Calculated properties

monoclinic Cu2ZnSnSe3Te (space group Cm)
functional: DFT-LDA
electronic density of states near the Fermi level (within about 0.4 eV): 0.188 states/eV per atom

monoclinic Ba3Ag4Sn2(110) (space group C2/m), film thickness 8.9 Å
functional: DFT-LDA
calculated electronic band gap: 0.00 eV

rhombohedral Sn2AsTe (space group R3m)
functional: SCAN+rVV10
remark: doubtful: it includes the strain energy of another functional's geometry
heat of formation: -0.05 eV per atom

Co4Pt2Cu (space group R-3m)
functional: optB88-vdW
electronic density of states near the Fermi level (within about 0.2 eV): 0.995 states/eV per atom
electron spin polarization in an energy window around EF: -66.13 %
largest single-site spin moment (m_max): 1.721 μB

wurtzite BP(10-10) (space group P63mc), film thickness 11.0 Å
functional: DFT-LDA
remark: doubtful: it includes the strain energy of another functional's geometry
surface energy σ: 1.77 J m-2

ferroelectric LiTaO3 (space group R3c), Sc dopant on a Li site, substituted fraction x = 1/8
functional: optB88-vdW
total magnetization of the cell: 0.001 μB
largest single-site spin moment (m_max): 0.000 μB

monoclinic CuSnBiSe3 (space group P21/m)
functional: BEEF-vdW
remark: doubtful: it includes the strain energy of another functional's geometry
heat of formation: -0.29 eV per atom

HfZrPtAu (space group P4mm)
functional: PET-OMat-S (machine-learned potential)
K0: 131 GPa

tetragonal WNi2Cu(110) (space group P4/mmm), film thickness 7.5 Å
functional: r²SCAN+rVV10
electronic density of states near the Fermi level (within about 0.2 eV): 0.656 states/eV per atom

Cd4S3Se (space group Cm)
functional: PET-OMat-S (machine-learned potential)
cell volume per atom: 27.1 Å3/atom

tetragonal La14YAl (space group P4/mmm), neutral La-site vacancy (site 1 of 5), 32 atoms/cell
functional: HSE12
electronic density of states near the Fermi level (within about 0.4 eV): 1.093 states/eV per atom

tetragonal MgY4Te5 (space group I4/m)
functional: HSE06 hybrid DFT
electronic density of states near the Fermi level (within about 0.4 eV): 0.509 states/eV per atom